With r2SCAN+DMFT at 600 K with a fixed double counting, we obtain for tetragonal FeMn2 (I4/mmm) (double counting: fixed, kelvin: 600) a magnetic-ion contribution to the states at the poorer edge of the DMFT gap (0 if there is no gap or a wide band sets it) of 0.00 %.
Calculations on cubic FeTc2Si (Fm-3m) with PBEsol+DMFT at 600 K with a fixed double counting yield a magnetic-ion contribution to the states at the poorer edge of the DMFT gap (0 if there is no gap or a wide band sets it) of 0.00 % and an average long-lived magnetic moment of the Fe atoms from DMFT of 2.23 μ_B.
Calculations on monoclinic Fe2Er2Ge2C (C2/m) with r2SCAN+DMFT at 600 K with a fixed double counting (remark: 4f levels left out; 4f moments left out) yield a magnetic-ion contribution to the states at the poorer edge of the DMFT gap (0 if there is no gap or a wide band sets it) of 0.00 % and an average long-lived magnetic moment of the Fe atoms from DMFT of 0.33 μ_B.
With r2SCAN+DMFT at 600 K with a fixed double counting, we obtain for monoclinic V2CrTe4 (Cm) a magnetic-ion contribution to the states at the poorer edge of the DMFT gap (0 if there is no gap or a wide band sets it) of 0.00 %.